First-principles data

When the (001) surface of Mg4Ta6Mo6Zn2C9 (C2/m) is calculated with the study of adsorption in HSE06+D4 (starting from r2SCAN's structures), the energy of adsorption of oxygen from D4-corrected HSE06 is -1.05 eV.
We ran r2SCAN+U on cubic MnMg7O8 (#225) and found that its K_0 is 166 GPa.